Simulation summary

* amorphous SiO2 with 4.1 OH per nm², reaction Ru(tmm)(CO)3 → Ru(tmm)(CO)2* + CO (Ru(tmm)(CO)3 = tricarbonyl(trimethylenemethane)ruthenium) at a full inhibitor layer of trimethoxy(phenyl)silane (bound by SiPh(OMe)3 + H* → SiC8H11O2* + CH4O; 2.1 per nm²), 1.45 nm² cell, gas at 10 Pa: transition-state theory on ωB97M-V//r2SCAN+rVV10 (remark: not checked against measurements; one patch of a glass that a learned potential made; the slab has a lower form; with estimated vibrations) log10 of the net rate per site in s⁻¹, ignoring competing reactions (150 °C) -19.3, log10 of the net rate per site in s⁻¹, ignoring competing reactions (250 °C) -15.9, log10 of the net rate per site in s⁻¹, ignoring competing reactions (350 °C) -13.6
* a-Al2O3 with a surface OH coverage of 7.2 per nm², reaction C2H5S* → C2H4 + S* + H* at a full inhibitor layer of ethanethiol (bound by EtSH + OH* → C2H5S* + H2O; 4.5 per nm²), 1.11 nm² cell: transition-state theory on optB88-vdW//r2SCAN+rVV10 (remark: r2SCAN+rVV10 missed its lab check on layers' densities and losses; one patch of a glass that a learned potential made; the slab has a lower form; with estimated vibrations) log10 of the net rate per site in s⁻¹, ignoring competing reactions (150 °C) -13.3, log10 of the net rate per site in s⁻¹, ignoring competing reactions (250 °C) -8.2, log10 of the net rate per site in s⁻¹, ignoring competing reactions (350 °C) -4.7, log10 of the net rate per site in s⁻¹, ignoring competing reactions (450 °C) -2.2
* amorphous Si3N4 with 4.3 NH2 and 4.3 NH per nm², reaction Ru(tmm)(CO)3 → Ru(tmm)(CO)2* + CO (Ru(tmm)(CO)3 = tricarbonyl(trimethylenemethane)ruthenium), 1.16 nm² cell, gas at 10 Pa: transition-state theory on HSE06-D3(BJ)//r2SCAN+rVV10 (remark: r2SCAN+rVV10 missed its lab check on sticking probabilities; its edge-sharing tetrahedra may be unusually reactive; one patch of a glass that a learned potential made; the slab has a lower form) log10 of the net rate per site in s⁻¹, ignoring competing reactions (150 °C) -10.9, log10 of the net rate per site in s⁻¹, ignoring competing reactions (250 °C) -8.9, log10 of the net rate per site in s⁻¹, ignoring competing reactions (350 °C) -7.5, log10 of the net rate per site in s⁻¹, ignoring competing reactions (450 °C) -6.4
* Cu (111), bare, reaction [C6H6N]* + CoCp2 → C5H5* + [C6H6N]Co(C5H5) (CoCp2 = bis(cyclopentadienyl)cobalt) at a full inhibitor layer of aniline (bound by aniline → C6H6N* + ½ H2; 5.4 per nm²), less one molecule per cell,, 1.48 nm² cell, gas at 10 Pa: transition-state theory on r2SCAN+rVV10 (remark: not checked against measurements; a lower path may exist; an inhibitor lifts off the surface, over an unknown barrier; from a constrained structure, not a true saddle; the final products' energy is unknown; with estimated vibrations) log10 of the net rate per site in s⁻¹, ignoring competing reactions (150 °C) -35.1, log10 of the net rate per site in s⁻¹, ignoring competing reactions (250 °C) -28.7, log10 of the net rate per site in s⁻¹, ignoring competing reactions (350 °C) -24.3
* Ru (0001), bare, reaction Ru(dmpd)2 → C14H21Ru* + H* (by C-H scission; Ru(dmpd)2 = bis(2,4-dimethylpentadienyl)ruthenium) at a full inhibitor layer of (dimethylamino)trimethylsilane (bound by SiMe3(NMe2) → SiC5H14N* + ½ H2; 1.9 per nm²), 1.57 nm² cell, gas at 10 Pa: transition-state theory on optB88-vdW//r2SCAN+rVV10 (remark: not checked against measurements; an unconfirmed saddle; assumes that the H is carried off; the inhibitors move aside, over an unknown barrier; with estimated vibrations) log10 of the net rate per site in s⁻¹, ignoring competing reactions (150 °C) -9.1, log10 of the net rate per site in s⁻¹, ignoring competing reactions (250 °C) -7.9, log10 of the net rate per site in s⁻¹, ignoring competing reactions (350 °C) -7.0
* W (110), bare, reaction SiH3(NSi2H6) → SiH2(NSi2H6)* + H*, 1.13 nm² cell, gas at 10 Pa: transition-state theory on rev-vdW-DF2//r2SCAN+rVV10 (remark: this method missed its lab check on sticking probabilities; assumes that the H is carried off) log10 of the net rate per site in s⁻¹, ignoring competing reactions (150 °C) 4.4, log10 of the net rate per site in s⁻¹, ignoring competing reactions (250 °C) 4.3, log10 of the net rate per site in s⁻¹, ignoring competing reactions (350 °C) 4.3, log10 of the net rate per site in s⁻¹, ignoring competing reactions (450 °C) 4.3
* a-HfO2 with a surface OH coverage of 6.7 per nm², reaction [C4H9S]* + MoCl5 → Cl* + [C4H9S]MoCl4 at a full inhibitor layer of butanethiol (bound by BuSH + OH* → C4H9S* + H2O; 3.3 per nm²), 1.19 nm² cell, gas at 10 Pa: transition-state theory on optB88-vdW//r2SCAN+rVV10 (remark: not checked against measurements; an unconfirmed saddle; in the adsorbed product the ligand only bridges to the surface; one patch of a glass that a learned potential made; the separated products may be too high; with estimated vibrations) log10 of the net rate per site in s⁻¹, ignoring competing reactions (250 °C) 4.1, log10 of the net rate per site in s⁻¹, ignoring competing reactions (400 °C) 4.1, log10 of the net rate per site in s⁻¹, ignoring competing reactions (550 °C) 4.0
* clean TiN(100), reaction MoO2Cl2 → MoO2Cl* + Cl* at a full inhibitor layer of trichloro(propyl)silane (bound by Si(nPr)Cl3 → SiC3H7Cl2* + Cl*; 1.7 per nm²), less one molecule per cell,, 1.78 nm² cell, gas at 10 Pa: transition-state theory on optB88-vdW//r2SCAN+rVV10 (remark: not checked against measurements; its electronic state is in doubt; the product can fall back, so it assumes a further step that takes 1 s; with estimated vibrations) log10 of the net rate per site in s⁻¹, ignoring competing reactions (250 °C) -8.1, log10 of the net rate per site in s⁻¹, ignoring competing reactions (400 °C) -6.0, log10 of the net rate per site in s⁻¹, ignoring competing reactions (550 °C) -4.7